When PtPdGe2 (space group No. 31) is calculated with LDA (VWN), the calculated band gap Eg is 0.0 eV.
We ran r2SCAN+rVV10 on SnSb2Te4 (space group No. 166) and found that its calculated band gap Eg is 0.2 eV.